Simulation summary

Calculations on the Cu/Cl/Cu sandwich with fcc (001) leads and an Cl coverage of 7 atoms/nm² (bottom-up layer sequence, 0° between close-packed rows) with PBEsol + Landauer transport (remark: the same calculation in r2SCAN missed its lab check on sharp joins of pure metals; an idealized interface) yield an area-normalized resistance of 2.60 fΩ m², a R̄ of 74.3 % and a conductance per area from the Landauer formula of 0.2858 ×10¹⁵ S/m².

Calculations on the Σ33 (714)[11-2] symmetric tilt grain boundary in bcc W with PBEsol + Landauer transport (remark: the same calculation in r2SCAN missed its lab check) yield an area-normalized resistance of 1.24 fΩ m², a R̄ of 53.4 % and a conductance per area from the Landauer formula of 0.4306 ×10¹⁵ S/m².

Calculations on the asymmetric 35.4° grain boundary (1 -4 1)/(-11 -4 5) (Σ27) in L12 Al3Lu with PBEsol + Landauer transport (remark: the same calculation in r2SCAN missed its lab check on pure metals' clean boundaries) yield an area-normalized resistance of 1.72 fΩ m², a 1 − T̄ for electrons incident from the (1 -4 1) grain (T̄ = mean transmission probability) of 51.0 %, a 1 − T̄ for electrons incident from the (-11 -4 5) grain (T̄ = mean transmission probability) of 50.4 % and a conductance per area from the Landauer formula of 0.2954 ×10¹⁵ S/m².

With r2SCAN + Landauer transport, we obtain for the [1-210]-tilt symmetric grain boundary on (10-14) in hcp-Re (remark: this method missed its lab check; may not be converged) an area-normalized resistance of 0.806 fΩ m², a R̄ of 53.5 % and a conductance per area from the Landauer formula of 0.6633 ×10¹⁵ S/m².

Calculations on the bcc W(110) / 4 atomic planes of bcc Ta(110) / fcc Cu(111) junction (stacking sequence from the bottom, 7:7:9 surface-cell match, coherency strain at most 3.8%, relative azimuthal rotation of close-packed rows between neighbours 0° then 6°) with PBEsol + SOC + Landauer transport (remark: the same calculation in r2SCAN missed its lab check on sharp joins of pure metals; an idealized interface) yield an area-normalized resistance of 3.78 fΩ m², a ⟨R⟩ for electrons impinging from the bottom W lead of 72.3 %, an average electron reflection coefficient, incident from the top Cu of 81.7 % and a conductance per area from the Landauer formula of 0.2039 ×10¹⁵ S/m².

Calculations on the bcc Mo(110) / bcc W(110) junction (the lowest in energy of 3 small samples, listed from the bottom up, strained by up to 0.3%, close-packed rows parallel, with about 25% of the atoms exchanged at random between the two interfacial planes) with LAK + Landauer transport (remark: the same calculation in r2SCAN missed its lab check on sharp joins of pure metals; the mixing is imposed, and needn't be stable) yield an area-normalized resistance of 0.394 fΩ m², a ⟨R⟩ for electrons impinging from the bottom Mo lead of 42.0 %, an average electron reflection coefficient, incident from the top W of 8.67 % and a conductance per area from the Landauer formula of 0.6426 ×10¹⁵ S/m².

Calculations on the interface formed by the (0001) surface of hcp osmium and the (111) surface of fcc rhodium (ordered bottom → top, strained ≤0.9%, close-packed directions in parallel) with PBEsol + Landauer transport (remark: the same calculation in r2SCAN missed its lab check; an idealized interface) yield an area-normalized resistance of 0.440 fΩ m², a ⟨R⟩ for electrons impinging from the bottom Os lead of 31.7 %, an average electron reflection coefficient, incident from the top Rh of 54.7 % and a conductance per area from the Landauer formula of 0.9822 ×10¹⁵ S/m².

Calculations on the 38° asymmetrical (-1 0 -2)//(-3 0 -1) grain boundary in TiSi2 (C54) (with a the shortest axis and c the longest) with LAK + Landauer transport (remark: the same calculation in r2SCAN missed its lab check on pure metals' clean boundaries; a form of nearly equal energy has another resistance) yield an area-normalized resistance of 2.10 fΩ m², a 1 − T̄ for electrons incident from the (-1 0 -2) grain (T̄ = mean transmission probability) of 55.1 %, a 1 − T̄ for electrons incident from the (-3 0 -1) grain (T̄ = mean transmission probability) of 59.1 % and a conductance per area from the Landauer formula of 0.2716 ×10¹⁵ S/m².

With LAK + Landauer transport, we obtain for the Σ33 (118)[1-10] symmetric tilt grain boundary in bcc Mo (remark: the same calculation in r2SCAN missed its lab check) an area-normalized resistance of 0.744 fΩ m², a R̄ of 47.0 % and a conductance per area from the Landauer formula of 0.6320 ×10¹⁵ S/m².

Calculations on the C11b MoSi2(110)/C/C11b MoSi2(110) junction with 7.1 C atoms/nm² (bottom-up layer sequence, 0° between close-packed rows) with PBEsol + Landauer transport (remark: the same calculation in r2SCAN missed its lab check on sharp joins of pure metals; an idealized interface; sensitive to the cell, as the crystal has few channels; a lower structure may exist) yield an area-normalized resistance of 7.37 fΩ m², a R̄ of 47.2 % and a conductance per area from the Landauer formula of 0.06401 ×10¹⁵ S/m².

Calculations on the Σ17 (334)[1-10] symmetric tilt grain boundary in rock-salt TiN with r2SCAN + Landauer transport (remark: this method missed its lab check on pure metals' clean boundaries; may not be converged) yield an area-normalized resistance of 0.922 fΩ m², a R̄ of 54.8 % and a conductance per area from the Landauer formula of 0.5941 ×10¹⁵ S/m².

With PBEsol + Landauer transport, we obtain for the hcp Ru(0001) / melt-quenched RuO2 (thickness ≈ 7 Å) / hcp Ru(0001) trilayer (best of 3 small samples by total energy, bottom/middle/top order, close-packed rows ∥ close-packed rows) (remark: the same calculation in r2SCAN missed its lab check on sharp joins of pure metals; a learned potential made the glass; the film has reacted with the leads; its magnetic state is unsure) an area-normalized resistance of 2.37 fΩ m², a R̄ of 79.9 % and a conductance per area from the Landauer formula of 0.3378 ×10¹⁵ S/m².

Calculations on the Σ3 (110) twist grain boundary in CsCl-type IrAl with PBEsol + SOC + Landauer transport (remark: the same calculation in r2SCAN missed its lab check on pure metals' clean boundaries) yield an area-normalized resistance of 10.0 fΩ m², a R̄ of 75.3 % and a conductance per area from the Landauer formula of 0.07525 ×10¹⁵ S/m².

With LAK + Landauer transport, we obtain for fcc-Ir(111)/rs-TaN(111)/fcc-Ir(111) with an Ta-terminated, 11-atomic-layer TaN film (bottom layer first, near-coincidence cell with 4, 3 and 4 surface unit cells, strain no more than 0.7%, twist angles between neighbouring crystals' close-packed directions θ1 = 30°, θ2 = 30°, leads mutually twinned) (remark: the same calculation in r2SCAN missed its lab check on sharp joins of pure metals; an idealized interface) an area-normalized resistance of 1.83 fΩ m², a R̄ of 77.2 % and a conductance per area from the Landauer formula of 0.4226 ×10¹⁵ S/m².

Calculations on the Σ3 (33-1)/(1 1 13)[1-10] asymmetric tilt grain boundary in fcc Ir with PBEsol + SOC + Landauer transport (remark: the same calculation in r2SCAN missed its lab check) yield an area-normalized resistance of 0.433 fΩ m², a 1 − T̄ for electrons incident from the (33-1) grain (T̄ = mean transmission probability) of 44.8 %, a 1 − T̄ for electrons incident from the (1 1 13) grain (T̄ = mean transmission probability) of 45.7 % and a conductance per area from the Landauer formula of 1.047 ×10¹⁵ S/m².

Calculations on the Σ17 (530)[001] symmetric tilt grain boundary in fcc Ag with LAK + Landauer transport (remark: the same calculation in r2SCAN missed its lab check) yield an area-normalized resistance of 0.129 fΩ m², a R̄ of 10.4 % and a conductance per area from the Landauer formula of 0.8032 ×10¹⁵ S/m².

With LAK + Landauer transport, we obtain for the Σ5 (310)[001] symmetric tilt grain boundary in CsCl-type RuAl (remark: the same calculation in r2SCAN missed its lab check on pure metals' clean boundaries) an area-normalized resistance of 2.56 fΩ m², a R̄ of 76.9 % and a conductance per area from the Landauer formula of 0.3005 ×10¹⁵ S/m².

Calculations on the Rh/F/Rh sandwich with fcc (111) leads and an F coverage of 12.4 atoms/nm² (stack order from bottom to top, close-packed directions parallel, twin-related electrodes) with r2SCAN + Landauer transport (remark: this method missed its lab check on sharp joins of pure metals; an idealized interface; it has moments that may be an artifact) yield an area-normalized resistance of 1.04 fΩ m², a R̄ of 69.2 % and a conductance per area from the Landauer formula of 0.6682 ×10¹⁵ S/m².

With PBEsol + Landauer transport, we obtain for the (20-23) TB in TaN (WC structure) (remark: the same calculation in r2SCAN missed its lab check on pure metals' clean boundaries; a lower structure may exist; sensitive to the cell, as the crystal has few channels) an area-normalized resistance of 125 fΩ m², a R̄ of 82.5 % and a conductance per area from the Landauer formula of 0.006606 ×10¹⁵ S/m².

Calculations on the Σ5 (310)[001] symmetric tilt grain boundary in rock-salt TaC with LAK + Landauer transport (remark: the same calculation in r2SCAN missed its lab check on pure metals' clean boundaries) yield an area-normalized resistance of 3.67 fΩ m², a R̄ of 78.9 % and a conductance per area from the Landauer formula of 0.2149 ×10¹⁵ S/m².

With LAK + Landauer transport, we obtain for the bcc Mo(110) / MnP-type PdSi(010) junction (bottom-up sequence, lattice matching 15:3 (surface cells), largest strain 2.6%, in-plane rotation of close-packed rows 2° per successive crystal) (remark: the same calculation in r2SCAN missed its lab check on sharp joins of pure metals; an idealized interface; may not be converged) an area-normalized resistance of 2.65 fΩ m², a ⟨R⟩ for electrons impinging from the bottom Mo lead of 78.4 %, a mean electron reflection probability for incidence from the upper PdSi of 51.6 % and a conductance per area from the Landauer formula of 0.2448 ×10¹⁵ S/m².

With PBEsol + SOC + Landauer transport, we obtain for the Σ17 (530)[001] symmetric tilt grain boundary in fcc Au (remark: the same calculation in r2SCAN missed its lab check) an area-normalized resistance of 0.195 fΩ m², a R̄ of 14.9 % and a conductance per area from the Landauer formula of 0.7612 ×10¹⁵ S/m².

With r2SCAN + Landauer transport, we obtain for the N-terminated rock-salt TiN(111) / bcc Mo(110) junction (bottom-up layer order, 9:10 surface-cell ratio, up to 0.7% applied strain, close-packed rows parallel) (remark: this method missed its lab check on sharp joins of pure metals; an idealized interface) an area-normalized resistance of 1.33 fΩ m², an average interface reflection coefficient for electrons coming from the TiN below of 64.6 %, an average electron reflection coefficient, incident from the top Mo of 59.2 % and a conductance per area from the Landauer formula of 0.4671 ×10¹⁵ S/m².

With r2SCAN + Landauer transport, we obtain for the Σ3 (7 7 -11)/(-5 -5 13)[1-10] asymmetric tilt grain boundary in fcc Al (remark: this method missed its lab check) an area-normalized resistance of 0.286 fΩ m², a 1 − T̄ for electrons incident from the (7 7 -11) grain (T̄ = mean transmission probability) of 28.1 %, a 1 − T̄ for electrons incident from the (-5 -5 13) grain (T̄ = mean transmission probability) of 29.5 % and a conductance per area from the Landauer formula of 1.009 ×10¹⁵ S/m².